Computed values

1. HfSe2 [R-3m], at 2 GPa: r²SCAN+D3(BJ) atomic volume 24.3 Å³ per atom
2. intermetallic IrIn2 [I4/mcm]: SevenNet-0 (machine-learned potential) (remark: without LO-TO splitting) highest optical phonon frequency at Γ 181 cm^-1
3. indium aluminum gallium nitride In4AlGaN6 [Pm]: GGA-PBEsol frequency of the lowest Γ-point optical mode (negative values denote imaginary frequencies) 76.62 cm^-1
4. PbSi2Ge3 [P3m1]: PET-OMAD-S (machine-learned potential) frequency of the lowest Γ-point optical mode (negative values denote imaginary frequencies) 21.56 cm^-1